DFT-r2SCAN run on BaLaLuRuSiO₃ (space group P4/nmm) finished: formation enthalpy = -2.60 eV/atom
r2SCAN+U run on TlFeO3 (space group Pnma), (121) surface finished: valence band maximum below the vacuum level = 6.44 eV
DFT-r2SCAN run on BaMgCu (space group P4/nmm) finished: ρ_calc = 4.11 g/cm³, energy above the convex hull of competing phases = 79 meV per atom, E_coh per atom = 2.56 eV/atom, Fermi-level density of states = 0.81 per eV per atom
DFT-r2SCAN run on Hf₃SnO₈ (space group Cmmm) finished: volume = 12.4 Å3/atom
DFT-r2SCAN run on Hf₂Zr₂Hg₂CN₂ (space group P-3m1) finished: theoretical band gap = 0.00 eV
DFT-r2SCAN run on Y₅Ge₄ (space group Cmce), (010) face finished: vacuum work function = 2.95 eV
DFT-PBEsol run on SrMgCdP₂ (space group C2/m) finished: modulus of rigidity (G) = 40 GPa, Young's modulus = 99 GPa
DFT-r2SCAN run on Ti₂TaCN₂ (space group Pmmn) finished: net spin moment = 0.00 μ_B/atom
r2SCAN+rVV10 run on PbBiGaHf₂Ti₃O₁₆ (space group P-1) finished: formation enthalpy = -2.69 eV/atom
r2SCAN+rVV10 run on AlAsO4 (space group I41md) finished: electron DOS mass = 0.35 m_0, m*_DOS,h = 1.40 m_0, minimum CB to CB+1 separation ΔE_min around the CBM = 2.82 eV, lightest principal electron mass = 0.33 m_0, maximum directional electron effective mass = 0.37 m_0, energy separation between the CBM and the opposite-spin conduction band edge = 0.00 eV
DFT-r2SCAN run on Ho2Ti2O7 (space group Fd-3m) finished: modulus of rigidity (G) = 114 GPa, Young's modulus = 289 GPa
DFT-r2SCAN run on HeLi₄Mg₂Zr₄As₂P₆ (space group P1), spin-paired calculation finished: formation enthalpy = -0.86 eV/atom
HSE06+D3 run on MgAl₂Se₂S₂ (space group R-3m) finished: theoretical band gap = 1.99 eV
DFT-r2SCAN run on Nb₄FeGa (space group P4/mcc) finished: bulk elastic modulus = 174 GPa
DFT-r2SCAN run on Co₄Ge₅ (space group P-4c2) finished: formation enthalpy = -0.02 eV/atom
r2SCAN+rVV10 run on CoSc₂AsI₂ (space group P3m1), (0001) face, spin-paired calculation finished: γ_surf = 0.13 J/m2